Computed values

Within BEEF-vdW (VASP), the monolayer Ru/Pt(111) surface with oxygen adsorbed from 8 L of O2 at 350 K is found to have a differential O adsorption energy at the final coverage of -2.13 eV and an average adsorption energy E_ads per oxygen adatom of -2.58 eV.